Calculated properties

GGA-PBE gives a (11-20)-oriented slab of Bi (ca. 14 Å thick, outermost bismuth exchanged for tin) a DOS within ~0.2 eV of E<sub>F</sub> of 0.488 states/eV per atom.